Q: What does LAK on r2SCAN geometries give for an In atom (with a share of the trapped electrons; neighbours O at 2.10, 2.16 and 2.22 Å; nearest metal In at 2.90 Å; 1.87 Å from the defect) at an O vacancy (charge 0; the missing O was bonded to 3 In; nearest metals In at 1.9 Å, In at 1.9 Å, In at 2.5 Å, In at 3.0 Å and Ga at 3.4 Å) in amorphous oxide with a metal composition of In:Ga:Zn = 3:2:1 (remark: such values missed their lab check, which had only other elements; a learned potential made the glass)?
A: The quadrupole coupling C_Q of ¹¹⁵In is 319 MHz and the field-gradient asymmetry η is 0.44.

Q: What does r2SCAN with HSE06 band edges give for a selenium dopant on an oxygen site in orthorhombic PbZrO3 (Pbam, no. 55) (on the 4f site with 2 Zr neighbours at a mean 2.05 Å) (remark: a charge may not be stable; a lower state may be missing; the host's gap is unsure; the carriers probably lie mostly on the host's atoms)?
A: The transition level above valence band (0/-2) is 3.64 eV, the transition level below conduction band (0/-2) is 0.22 eV, the transition level above valence band (-2/-4) is 3.64 eV and the transition level below conduction band (-2/-4) is 0.22 eV.